Computed values

Within SevenNet-l3i5 (machine-learned potential), PtCoOSe (R3m) is found to have a Hill-averaged shear modulus GH of 28.66 GPa, a polycrystalline Young's modulus (Hill) of 77.54 GPa, a c11 of 70.73 GPa, a c12 of 44.39 GPa, a c13 of 74.63 GPa and a c33 of 539.0 GPa.
Within PBEsol, InF3 (R-3m) is found to have a Hill-averaged shear modulus GH of 35.57 GPa, a polycrystalline Young's modulus (Hill) of 94.66 GPa, a c11 of 142.9 GPa, a c12 of 53.99 GPa, a c13 of 83.62 GPa and a c33 of 109.7 GPa.